| formula | space group | lab value | functional | remark | E_form [eV per atom] |
|---|---|---|---|---|---|
| Ta₂Nb₄As₃N₃ | Cm, No. 8 | - | r²SCAN | - | -0.72 |
| Co₅Ni₃Ru₂ | Amm2, No. 38 | - | r²SCAN | doubtful: it includes the strain energy of another functional's geometry | 0.11 |
| Ba₃RuS₆ | R3̄c, No. 167 | - | AM05 | doubtful: it includes the strain energy of another functional's geometry | -1.25 |
| SrAg₂GeS₃Se | P2₁, No. 4 | - | HSE06 | - | -0.83 |
| Ag9Cu | P4/m | - | HSE06 | doubtful: it includes the strain energy of another functional's geometry | 0.03 |
| CoPd₂PtTe₆ | R3̄, No. 148 | - | optB86b-vdW | doubtful: it includes the strain energy of another functional's geometry | -0.26 |
| YPd | Pm3̄m, No. 221 | YPd (phase not stated): formation enthalpy = -190 kJ/mol (298 K, high temperature calorimetry) | RPA@r2SCAN | - | -0.90 |
| La₅SeP₄ | R3̄m, No. 166 | - | PET-MAD-S 1.6 (machine-learned potential) | - | -1.96 |